DFT (PBEsol) predicts that K2CdGeS4 in C2 has an energy of formation of -0.87 eV per atom.
AM05 predicts that ZrSc3Mo6Cr2 in R3m (remark: doubtful: it includes the strain energy of another functional's geometry) has an energy of formation of 0.03 eV per atom.